{"compound": "Si0.74Ba0.15B0.11O1.795 glass", "method": "r2SCAN+rVV10", "remark": "a learned potential made the glass", "constant-volume specific heat (harmonic approximation, 500 K) [J g⁻¹ K⁻¹]": 0.774, "constant-volume specific heat (harmonic approximation, 600 K) [J g⁻¹ K⁻¹]": 0.824}
{"compound": "SiMgOxNy glass (Si:Mg = 92:8, O:N = 83:17)", "method": "r2SCAN+rVV10", "remark": "a learned potential made the glass", "constant-volume specific heat (harmonic approximation, 100 K) [J g⁻¹ K⁻¹]": 0.239, "constant-volume specific heat (harmonic approximation, 150 K) [J g⁻¹ K⁻¹]": 0.392, "constant-volume specific heat (harmonic approximation, 200 K) [J g⁻¹ K⁻¹]": 0.525, "constant-volume specific heat (harmonic approximation, 250 K) [J g⁻¹ K⁻¹]": 0.638, "constant-volume specific heat (harmonic approximation, 300 K) [J g⁻¹ K⁻¹]": 0.733, "constant-volume specific heat (harmonic approximation, 400 K) [J g⁻¹ K⁻¹]": 0.877}
{"compound": "glassy Co0.45Fe0.21B0.34", "method": "r2SCAN", "remark": "a learned potential made the glass", "constant-volume specific heat (harmonic approximation, 100 K) [J g⁻¹ K⁻¹]": 0.217, "constant-volume specific heat (harmonic approximation, 150 K) [J g⁻¹ K⁻¹]": 0.325, "constant-volume specific heat (harmonic approximation, 200 K) [J g⁻¹ K⁻¹]": 0.399, "constant-volume specific heat (harmonic approximation, 250 K) [J g⁻¹ K⁻¹]": 0.449, "constant-volume specific heat (harmonic approximation, 300 K) [J g⁻¹ K⁻¹]": 0.484, "constant-volume specific heat (harmonic approximation, 400 K) [J g⁻¹ K⁻¹]": 0.526}
{"compound": "SiCaMgOxNy glass (Si:Ca:Mg = 72:17:11, O:N = 41:59)", "method": "r2SCAN+rVV10", "remark": "a learned potential made the glass", "constant-volume specific heat (harmonic approximation, 500 K) [J g⁻¹ K⁻¹]": 0.943, "constant-volume specific heat (harmonic approximation, 600 K) [J g⁻¹ K⁻¹]": 1.00}
{"compound": "amorphous Ta51Cu27N22", "method": "r2SCAN", "remark": "a learned potential made the glass", "constant-volume specific heat (harmonic approximation, 500 K) [J g⁻¹ K⁻¹]": 0.210, "constant-volume specific heat (harmonic approximation, 600 K) [J g⁻¹ K⁻¹]": 0.214}
{"compound": "Ta0.64Si0.23Hf0.13O2.32 glass", "method": "r2SCAN+rVV10", "remark": "a learned potential made the glass", "constant-volume specific heat (harmonic approximation, 500 K) [J g⁻¹ K⁻¹]": 0.389, "constant-volume specific heat (harmonic approximation, 600 K) [J g⁻¹ K⁻¹]": 0.405}
{"compound": "In0.37Sn0.34Zn0.29O1.52 glass", "method": "r2SCAN+rVV10", "remark": "a learned potential made the glass", "constant-volume specific heat (harmonic approximation, 500 K) [J g⁻¹ K⁻¹]": 0.452, "constant-volume specific heat (harmonic approximation, 600 K) [J g⁻¹ K⁻¹]": 0.465}
{"compound": "glassy W0.76Zr0.24", "method": "r2SCAN", "remark": "a learned potential made the glass; some cells are partly ordered", "constant-volume specific heat (harmonic approximation, 100 K) [J g⁻¹ K⁻¹]": 0.111, "constant-volume specific heat (harmonic approximation, 150 K) [J g⁻¹ K⁻¹]": 0.132, "constant-volume specific heat (harmonic approximation, 200 K) [J g⁻¹ K⁻¹]": 0.141, "constant-volume specific heat (harmonic approximation, 250 K) [J g⁻¹ K⁻¹]": 0.146, "constant-volume specific heat (harmonic approximation, 300 K) [J g⁻¹ K⁻¹]": 0.148, "constant-volume specific heat (harmonic approximation, 400 K) [J g⁻¹ K⁻¹]": 0.151}
{"compound": "SiMgOxNy glass (Si:Mg = 88:12, O:N = 41:59)", "method": "r2SCAN+rVV10", "remark": "a learned potential made the glass", "constant-volume specific heat (harmonic approximation, 100 K) [J g⁻¹ K⁻¹]": 0.195, "constant-volume specific heat (harmonic approximation, 150 K) [J g⁻¹ K⁻¹]": 0.351, "constant-volume specific heat (harmonic approximation, 200 K) [J g⁻¹ K⁻¹]": 0.493, "constant-volume specific heat (harmonic approximation, 250 K) [J g⁻¹ K⁻¹]": 0.615, "constant-volume specific heat (harmonic approximation, 300 K) [J g⁻¹ K⁻¹]": 0.717, "constant-volume specific heat (harmonic approximation, 400 K) [J g⁻¹ K⁻¹]": 0.871}
{"compound": "Hf0.38Zr0.24Ta0.21Nb0.17O2.19 glass", "method": "r2SCAN+rVV10", "remark": "a learned potential made the glass", "constant-volume specific heat (harmonic approximation, 100 K) [J g⁻¹ K⁻¹]": 0.137, "constant-volume specific heat (harmonic approximation, 150 K) [J g⁻¹ K⁻¹]": 0.206, "constant-volume specific heat (harmonic approximation, 200 K) [J g⁻¹ K⁻¹]": 0.261, "constant-volume specific heat (harmonic approximation, 250 K) [J g⁻¹ K⁻¹]": 0.302, "constant-volume specific heat (harmonic approximation, 300 K) [J g⁻¹ K⁻¹]": 0.332, "constant-volume specific heat (harmonic approximation, 400 K) [J g⁻¹ K⁻¹]": 0.372}
{"compound": "Ge0.15Te0.18Se0.67 glass", "method": "r2SCAN+rVV10", "remark": "a learned potential made the glass", "constant-volume specific heat (harmonic approximation, 500 K) [J g⁻¹ K⁻¹]": 0.282, "constant-volume specific heat (harmonic approximation, 600 K) [J g⁻¹ K⁻¹]": 0.284}
{"compound": "SiMgOxNy glass (Si:Mg = 84:16, O:N = 70:30)", "method": "r2SCAN+rVV10", "remark": "a learned potential made the glass", "constant-volume specific heat (harmonic approximation, 500 K) [J g⁻¹ K⁻¹]": 0.981, "constant-volume specific heat (harmonic approximation, 600 K) [J g⁻¹ K⁻¹]": 1.05}
{"compound": "SiLaZrOxNy glass (Si:La:Zr = 51:30:19, O:N = 65:35)", "method": "r2SCAN+rVV10", "remark": "a learned potential made the glass", "constant-volume specific heat (harmonic approximation, 100 K) [J g⁻¹ K⁻¹]": 0.180, "constant-volume specific heat (harmonic approximation, 150 K) [J g⁻¹ K⁻¹]": 0.271, "constant-volume specific heat (harmonic approximation, 200 K) [J g⁻¹ K⁻¹]": 0.344, "constant-volume specific heat (harmonic approximation, 250 K) [J g⁻¹ K⁻¹]": 0.402, "constant-volume specific heat (harmonic approximation, 300 K) [J g⁻¹ K⁻¹]": 0.449, "constant-volume specific heat (harmonic approximation, 400 K) [J g⁻¹ K⁻¹]": 0.514}
{"compound": "Al0.7Zr0.24Si0.06O1.65 glass", "method": "r2SCAN+rVV10", "remark": "a learned potential made the glass", "constant-volume specific heat (harmonic approximation, 500 K) [J g⁻¹ K⁻¹]": 0.809, "constant-volume specific heat (harmonic approximation, 600 K) [J g⁻¹ K⁻¹]": 0.848}
{"compound": "Sb0.39Se0.27S0.34 glass", "method": "r2SCAN+rVV10", "remark": "a learned potential made the glass", "constant-volume specific heat (harmonic approximation, 100 K) [J g⁻¹ K⁻¹]": 0.214, "constant-volume specific heat (harmonic approximation, 150 K) [J g⁻¹ K⁻¹]": 0.256, "constant-volume specific heat (harmonic approximation, 200 K) [J g⁻¹ K⁻¹]": 0.277, "constant-volume specific heat (harmonic approximation, 250 K) [J g⁻¹ K⁻¹]": 0.289, "constant-volume specific heat (harmonic approximation, 300 K) [J g⁻¹ K⁻¹]": 0.296, "constant-volume specific heat (harmonic approximation, 400 K) [J g⁻¹ K⁻¹]": 0.303}
{"compound": "Sn0.62In0.27Al0.11O1.81 glass", "method": "r2SCAN+rVV10", "remark": "a learned potential made the glass", "constant-volume specific heat (harmonic approximation, 500 K) [J g⁻¹ K⁻¹]": 0.456, "constant-volume specific heat (harmonic approximation, 600 K) [J g⁻¹ K⁻¹]": 0.472}
{"compound": "Sb0.05Te0.23Se0.72 glass", "method": "r2SCAN+rVV10", "remark": "a learned potential made the glass", "constant-volume specific heat (harmonic approximation, 500 K) [J g⁻¹ K⁻¹]": 0.267, "constant-volume specific heat (harmonic approximation, 600 K) [J g⁻¹ K⁻¹]": 0.268}
{"compound": "Ge0.31Sb0.31Se0.38 glass", "method": "r2SCAN+rVV10", "remark": "a learned potential made the glass", "constant-volume specific heat (harmonic approximation, 100 K) [J g⁻¹ K⁻¹]": 0.202, "constant-volume specific heat (harmonic approximation, 150 K) [J g⁻¹ K⁻¹]": 0.236, "constant-volume specific heat (harmonic approximation, 200 K) [J g⁻¹ K⁻¹]": 0.252, "constant-volume specific heat (harmonic approximation, 250 K) [J g⁻¹ K⁻¹]": 0.260, "constant-volume specific heat (harmonic approximation, 300 K) [J g⁻¹ K⁻¹]": 0.265, "constant-volume specific heat (harmonic approximation, 400 K) [J g⁻¹ K⁻¹]": 0.270}
{"compound": "glassy Co0.71B0.29", "method": "r2SCAN", "remark": "a learned potential made the glass", "constant-volume specific heat (harmonic approximation, 100 K) [J g⁻¹ K⁻¹]": 0.217, "constant-volume specific heat (harmonic approximation, 150 K) [J g⁻¹ K⁻¹]": 0.320, "constant-volume specific heat (harmonic approximation, 200 K) [J g⁻¹ K⁻¹]": 0.386, "constant-volume specific heat (harmonic approximation, 250 K) [J g⁻¹ K⁻¹]": 0.431, "constant-volume specific heat (harmonic approximation, 300 K) [J g⁻¹ K⁻¹]": 0.460, "constant-volume specific heat (harmonic approximation, 400 K) [J g⁻¹ K⁻¹]": 0.496}
{"compound": "B0.54C0.46 glass (1.868 g/cc)", "method": "r2SCAN+rVV10", "remark": "a learned potential made the glass", "constant-volume specific heat (harmonic approximation, 500 K) [J g⁻¹ K⁻¹]": 1.55, "constant-volume specific heat (harmonic approximation, 600 K) [J g⁻¹ K⁻¹]": 1.70}
{"compound": "Al0.65Pb0.25Si0.1O1.425 glass", "method": "r2SCAN+rVV10", "remark": "a learned potential made the glass", "constant-volume specific heat (harmonic approximation, 500 K) [J g⁻¹ K⁻¹]": 0.541, "constant-volume specific heat (harmonic approximation, 600 K) [J g⁻¹ K⁻¹]": 0.566}
{"compound": "B0.26C0.65N0.09 glass (2.382 g/cc)", "method": "r2SCAN+rVV10", "remark": "a learned potential made the glass", "constant-volume specific heat (harmonic approximation, 100 K) [J g⁻¹ K⁻¹]": 0.145, "constant-volume specific heat (harmonic approximation, 150 K) [J g⁻¹ K⁻¹]": 0.310, "constant-volume specific heat (harmonic approximation, 200 K) [J g⁻¹ K⁻¹]": 0.491, "constant-volume specific heat (harmonic approximation, 250 K) [J g⁻¹ K⁻¹]": 0.671, "constant-volume specific heat (harmonic approximation, 300 K) [J g⁻¹ K⁻¹]": 0.840, "constant-volume specific heat (harmonic approximation, 400 K) [J g⁻¹ K⁻¹]": 1.13}
{"compound": "Y0.79Al0.16La0.05O1.5 glass", "method": "r2SCAN+rVV10", "remark": "a learned potential made the glass", "constant-volume specific heat (harmonic approximation, 500 K) [J g⁻¹ K⁻¹]": 0.536, "constant-volume specific heat (harmonic approximation, 600 K) [J g⁻¹ K⁻¹]": 0.551}
{"compound": "amorphous Si63Al28B9 oxynitride with 37% N", "method": "r2SCAN+rVV10", "remark": "a learned potential made the glass", "constant-volume specific heat (harmonic approximation, 500 K) [J g⁻¹ K⁻¹]": 0.994, "constant-volume specific heat (harmonic approximation, 600 K) [J g⁻¹ K⁻¹]": 1.06}